Calculated properties

[r²SCAN] Gd1.5Dy0.5O3 in #206, disordered solid solution: average size of the atomic-sphere spin moments on gadolinium sites with dysprosium 4f moments left out = 6.85 μ_B